DFT results

[r²SCAN+rVV10] α-cristobalite SiO2(101) with 4.9 Q3 silanols (single Si-OH) per nm², reaction O-Zr(NMe2)3* + H2O → O-Zr(NMe2)2(OH)* + HNMe2 (co-reactant's ligand exchange; following O-H* + Zr(NMe2)4 → O-Zr(NMe2)3* + HNMe2; the grafted Zr is bonded to one O and one OH of the surface), 1.63 nm² cell (remark: this method missed its lab check on barriers; a barrierless path may exist; a lower path may exist; other bonds change too; the starting surface has a lower form): activation energy relative to the initial point of the path = 0.09 eV, apparent activation energy (TS relative to the separated reactants) = -0.95 eV, barrier for the back reaction of the adsorbed products = 0.48 eV
[r²SCAN on HSE06 geometries] 4H-SiC (P63mc), W on Si's site, 4H polytype, charge -1, spin 3/2, on the hexagonal site of Si, about C3v symmetry, nucleus: C with 4 Si at 1.88 to 1.91 Å, 4.74 Å from the atom with the most spin, mean of 3 alike: site spin magnetisation (Voronoi-cell integration) = 0.022 electrons
[harmonic transition-state theory on RPBE//rev-vdW-DF2] the reaction H2* → 2 H* on Rh(111) precovered with 7.9 H per nm², 1.01 nm² cell: log10 of the reverse rate coefficient in s⁻¹ per surface site at 300 °C, for unit coverages of the reacting species = 8.9, common logarithm of the reaction probability per surface collision from the gas phase at 300 °C, layer blocking not included = -0.6
[PBEsol] (Mg, Ti)-codoped w-GaN with Mg on 16.7% and Ti on 16.7% of cation sites, stress-free, one quasi-random Ga32Mg8Ti8N48 cell (remark: not checked against measurements): kt^2 = 3.9 %
[HSE06 ΔSCF on r²SCAN geometries] amorphous InGaZnO4 (cooled at 270 K/ps), O atom (neighbours Ga at 1.78 Å (which has 4 O), Zn at 1.89 Å (4 O), Zn at 1.96 Å (6 O); 3.32 Å from the defect) at an O vacancy (charge +2; the missing O was bonded to 1 Ga and 2 Zn; nearest metals Ga at 2.0 Å, Ga at 3.0 Å, Zn at 3.0 Å, Zn at 3.0 Å and Ga at 3.1 Å) (remark: not checked against measurements; a learned potential made the glass; includes a lasting rearrangement of the glass; without the cell's charged background, about 0.2 eV higher per unit of positive charge): O 1s chemical shift in binding energy, referenced to the average of all O sites in the defect-free film = 0.47 eV
[r²SCAN ΔSCF on r²SCAN+rVV10 geometries] Ir(111) slab with a p(2×2) array of O adatoms in threefold fcc positions (¼ monolayer), S atom (bonded to H and C, and to Ir of the surface) of intact adsorbed EtSH, coverage 0.98 per nm² (remark: not checked against measurements): core-level S 2p3/2 binding-energy shift (relative to S bonded to H and C in gaseous EtSH, after adding the adsorbate-free surface's work function) = 0.02 eV, initial-state part of the S 2p3/2 shift (relative to S bonded to H and C in gaseous EtSH, after adding the adsorbate-free surface's work function) = 2.96 eV, final-state (screening) part of the S 2p3/2 shift (relative to S bonded to H and C in gaseous EtSH, after adding the adsorbate-free surface's work function) = -2.94 eV
[HISS] diamond cubic silicon (Fd-3m), interstitial Au atom (Au_i), net spin 1 μB at charge 0 and 0 μB at charge -1, in a metastable form at charge -1 (remark: one charge is never the lowest (negative U)): mass-weighted displacement ΔQ between charge states 0 and -1 = 0.23 amu^½ Å, largest shift in atomic position between the relaxed 0 and -1 charge states = 0.01 Å
[r²SCAN-D4/SMD//B3LYP-D4] HF/H3O⁺-mediated cleavage of the Hf–N bond in aqueous solution (oxidised hafnium nitride surface modelled as a Hf(OH)3-NHHf(OH)3 cluster), 3 further explicit waters, etchant at 1 mol/L, its parts already together, a path on which the metal first binds the new group (remark: this method missed its lab check; the change with temperature is unreliable; rough, as its top isn't a saddle; the metal has fewer neighbors than in many solids, so may react far more easily than its film; the metal may hold too few waters; ωB97M-V's barriers on metals are below measured ones; forms with a further bridge, which can be much lower, were left out): common logarithm of the transition-state theory (TST) rate per bond per second with 1 molar pre-associated etchant at 80 °C = 3.7
[r2SCAN] monoclinic HfO2 (P21/c), Si on Hf's site next to interstitial Cu, charge +1, C1 symmetry, local vibrational mode: the only one, mainly a stretch of O-Si (remark: the structure may be metastable in r2SCAN; may lie within the host's longitudinal optical band): mode kinetic energy fraction on O at 1.67 Å from the defect's Si = 0.60, fraction of the mode's kinetic energy localized on the defect's Si atom = 0.27
[r²SCAN+rVV10] bare Ru(0001) surface, reaction C6H6N* + H2O → aniline + OH* at a full inhibitor layer of aniline (bound by aniline → C6H6N* + ½ H2; 1.9 per nm²), 1.57 nm² cell (remark: this method missed its lab check on layers' densities and losses): activation energy from the adsorbed state = 0.08 eV, apparent barrier (transition state vs. separated reactants) = -0.90 eV, reaction energy before product desorption, relative to the separated reactants = -1.00 eV, overall reaction energy, separated reactants to separated products = 2.12 eV, energy of the separated products relative to the separated reactants, with surface annealing = 1.93 eV, energy required to desorb the gaseous product = 3.12 eV
[rev-vdW-DF2] an adatom of H on free-standing monolayer 2H-MoSe2: stable charge state at midgap Fermi level = 0.00 e
[r²SCAN+rVV10//rev-vdW-DF2] AlH(acac)(ads) → AlH(ads) + acac(ads) on Mo(110), acac: acetylacetonate (remark: this method puts whole depositions too far uphill): surface reaction energy ΔE, each adsorbate in its own cell = 0.38 eV
[transition-state theory on ωB97M-V//r²SCAN+rVV10] OH-terminated amorphous TiO2 (4.1 OH nm⁻²), butanethiol adsorbed, 1.46 nm² cell (remark: not checked against measurements; one patch of a glass that a learned potential made): activation energy of non-dissociative desorption at 250 °C (Arrhenius) = 1.00 eV, log10 of the rate coefficient for molecular desorption in s⁻¹ at 150 °C = 5.7, log10 of the rate coefficient for molecular desorption in s⁻¹ at 250 °C = 8.0, log10 of the rate coefficient for molecular desorption in s⁻¹ at 350 °C = 9.5, log10 of the rate coefficient for molecular desorption in s⁻¹ at 450 °C = 10.6
[optB86b-vdW on r²SCAN geometries] tantalum (Im-3m), Co diffusion by exchange with a vacancy, on Ta's site, paired with a vacancy of Ta (remark: the same calculation in r2SCAN missed its lab check on differences between solutes): activation energy of diffusion with equilibrium vacancies = 4.31 eV, diffusion activation energy at constant vacancy concentration = 1.13 eV
[ωB97M-V//ωB97X-D3(BJ)] gaseous CuO2, name: copper dioxide (remark: the doublet is spin-contaminated, so the true gap may differ much; a ground state's spin is unsure): ΔEel(quartet → doublet) = 0.08 eV
[RPBE on r²SCAN+rVV10 geometries] one Sn atom on free-standing monolayer 1H-WS2 with one S vacancy in the upper face (remark: not checked against measurements; assumes that the spin changes freely): permeation barrier through the sheet from the upper side, relative to the adsorption site where the atom lands = 8.12 eV, crossing barrier from the lower face to the upper face, with the landed adatom as initial state = 6.45 eV
[r²SCAN+rVV10] Co(0001) with 4.8×10¹⁴ cm⁻² Br adsorbed on the terrace, etch step *CoBr + *Br → CoBr2(g) (the Co is an adatom, and takes Br from the terrace), 0.84 nm² cell (remark: not checked against measurements): reaction energy with the product kept adsorbed in its lowest-energy geometry found = -0.17 eV
[DD-PBE0 on HSE06 geometries] wurtzite gallium nitride, B–B defect pair (B_Ga–B_Ga), charge +1, spin 1/2, about C1 symmetry, nucleus: Ga with 4 N at 1.94 to 2.00 Å, 3.26 Å from the atom with the most spin: ⁶⁹Ga nuclear quadrupole coupling eQV_zz/h = 7.44 MHz, site spin magnetisation (Voronoi-cell integration) = -0.002 electrons
[harmonic transition-state theory on RPBE//rev-vdW-DF2] reaction SiH* → H* + Si* on Ni/Si-terminated NiSi(010) (axes b < a < c): lg(k_fwd/s⁻¹) at 200 °C = 10.6, lg(k_fwd/s⁻¹) at 300 °C = 10.9, lg(k_fwd/s⁻¹) at 400 °C = 11.2, log10 of the reverse rate coefficient in s⁻¹ per surface site at 300 °C, for unit coverages of the reacting species = 10.6
[r²SCAN ΔSCF on r²SCAN+rVV10 geometries] bare α-Al2O3(0001), surface O atom (bonded to 3 Al, and to Ti of the adsorbate; 0.1 Å below the adsorbate-free surface's top heavy atom; O-Al 1.82 to 2.07 Å, O-adsorbate Ti 1.96 Å; one of 2 alike) beside intact adsorbed TiCl4, coverage 0.73 per nm² (remark: its lab check passed, but had no case like this; partly dissociated, with a bond stretched by over 18%): O 1s binding energy (referenced to the vacuum level of the adsorbate-free surface, calibrated to one measured line) = 536.40 eV, O 1s BE shift from the substrate signal = 1.06 eV, ΔBE_initial(O 1s) vs. substrate peak = 1.42 eV, screening component of the substrate-referenced oxygen 1s binding-energy shift = -0.36 eV
[scalar-relativistic r²SCAN] isolated neutral Si–Os diatomic system, lowest electronic state found: gap from the lowest to the next electron configuration found with the atoms 0.9 Å apart = 0.15 eV, gap from the lowest to the next electron configuration found with the atoms 1 Å apart = 0.80 eV, gap from the lowest to the next electron configuration found with the atoms 1.2 Å apart = 0.69 eV, gap from the lowest to the next electron configuration found with the atoms 1.4 Å apart = 0.91 eV, gap from the lowest to the next electron configuration found with the atoms 1.5 Å apart = 0.72 eV, gap from the lowest to the next electron configuration found with the atoms 1.6 Å apart = 0.31 eV
[transition-state theory on r²SCAN+rVV10 (no better than guessing on published processes)] clean W(110) vs. amorphous SiO2 with 4.1 OH/nm², initial uptake of dimethylbis(methylcyclopentadienyl)hafnium after the inhibitor aniline (100 Pa; a layer with a one-molecule gap in each cell wherever it stays), precursor at 10 Pa (remark: this method missed its lab check on sticking probabilities; first steps on ideal surfaces, not a film's selectivity; one patch of a glass that a learned potential made; the slab has a lower form; this approach missed its lab check on selectivity; uptake on W(110) may be too high): log10(R_W(110)/R_SiO2) for uptake at 150 °C = 0.7, log10(R_W(110)/R_SiO2) for uptake at 250 °C = 1.7, log10(R_W(110)/R_SiO2) for uptake at 350 °C = 2.4
[HSE06 on r²SCAN+rVV10 geometries] Sc_Al + V_N complex at the (10-10)-plane 180° domain wall in wurtzite AlN, the zigzag inversion boundary IDB*, charge +1, defect at (0.333, 0.667, 0) and (0.333, 0.667, 0.5) of the non-polar parent's cell, one defect per 93 Å² of wall, wall moving held flat (remark: not checked against measurements): barrier to domain-wall motion in the defect-free reference, same wall area = 3.071 eV
[HSE06 ΔSCF on r²SCAN geometries] amorphous mixed oxide of indium, gallium and zinc in the atomic proportions 3:1:2, O atom (neighbours In at 2.10 Å (which has 6 O), In at 2.14 Å (6 O), In at 2.18 Å (6 O); 3.24 Å from the defect) at interstitial H (charge -1; as H on metal; nearest metals In at 1.8 Å, Zn at 1.8 Å, In at 2.8 Å, Zn at 2.8 Å and Zn at 3.0 Å) (remark: not checked against measurements; a learned potential made the glass; usually not the lowest form at this charge; includes a lasting rearrangement of the glass; without the cell's charged background, about 0.2 eV higher per unit of positive charge): O 1s chemical shift in binding energy, referenced to the average of all O sites in the defect-free film = -0.77 eV
[r2SCAN] wurtzite GaN with Zn on 25% of the cation sites and Hf on 25% of the cation sites, stress-free, one quasi-random Ga24Zn12Hf12N48 cell (remark: the same calculation in r2SCAN+rVV10 missed its lab check): electronic dielectric constant in the basal plane = 6.07, out-of-plane optical dielectric constant (parallel to c) = 6.25
[harmonic transition-state theory on RPBE//rev-vdW-DF2] reaction HMe-amd* → Me-amd* + H* on Si-terminated IrSi(011) (axes b < a < c), HMe-amd: N,N'-dimethylacetamidine, Me-amd: N,N'-dimethylacetamidinate: lg(k_fwd/s⁻¹) at 200 °C = 6.0, lg(k_fwd/s⁻¹) at 300 °C = 7.3, lg(k_fwd/s⁻¹) at 400 °C = 8.1, log10 of the reverse rate coefficient in s⁻¹ per surface site at 300 °C, for unit coverages of the reacting species = 5.9, common logarithm of the reaction probability per molecule striking the surface from the gas at 300 °C = -1.3
[r²SCAN molecular dynamics] bare Pt(111) surface, one impact of a neutral 6.8 eV Xe atom, incident at 45° from the normal, on a line that passes 1.34 Å from Pt at the top and 1.03 Å from Pt at the top, slab at 0 K, at the moment of the greatest force on the projectile (remark: one trajectory, not a mean): force on the incident particle = 9.2 eV/Å, projectile distance to the closest platinum atom = 2.24 Å, instantaneous penetration depth of the projectile from the topmost host atom (negative above it) = -1.75 Å, E_kin of the projectile = 2.96 eV
[r²SCAN ΔSCF] ordered Hf0.5Zr0.5O2 (Pc), Al–F defect pair (Al_Zr–F_O), polar orthorhombic phase, Hf and Zr in alternate (001) planes, charge 0, on the O site with 2 Zr at 2.04 to 2.16 Å and 1 Hf at 2.13 Å, atom: Hf with 6 O at 2.01 to 2.19 Å and 1 F at 2.39 Å, 2.4 Å from the defect (remark: such values missed their lab check, which had only other elements; the frozen core may make Hf's shifts 10 to 20% too large): Hf 4f core-level shift relative to the perfect crystal = 0.24 eV, Hf 4f initial-state CLS vs. defect-free bulk = 0.22 eV, final-state term of the Hf 4f CLS (referenced to the defect-free bulk) = 0.02 eV
[r²SCAN+rVV10//rev-vdW-DF2] Ni(cyclo[CCHCHCHCH])(NO) adsorbed on Ni-terminated δ-Ni2Si(100) (axes b < a < c) (remark: the same calculation in rev-vdW-DF2 missed its lab check): formation energy relative to Ni(s), CH4(g), NH3(g), H2O(g) and H2(g) = 8.36 eV
[RPBE + defect scattering theory] lithium aluminide (Fd-3m), interstitial C atom (C_i) (remark: not checked against measurements): specific residual resistivity (dilute limit) = 112 μΩ cm per at.%
[DD-r²SCAN + one-dimensional multiphonon theory with HSE06 coupling] β-Si3N4 (P63/m), Cd on Si's site, net spin 2 μB at charge 0 and 1 μB at charge -1 (remark: the spin is unsure; from an extrapolated curve; near or past the s-wave limit, so it only shows fast capture; such values missed their lab check badly, and real capture can be far faster): direct MPE hole capture cross section at 300 K (initial charge -1) = 1.3e-13 cm²
[r²SCAN+rVV10] Sr-substituted m-phase HfO2 (P21/c) with a Sr cation fraction of 3.12% and a compensating O-vacancy fraction of 1.56%, clamped to the polar phase's (111) plane at +3% biaxial strain, in its own lowest orientation, one quasi-random Hf31SrO63 cell: average Born effective charge of Sr = 2.68 e, average Born effective charge of Hf = 5.12 e, average Born effective charge of O = -2.56 e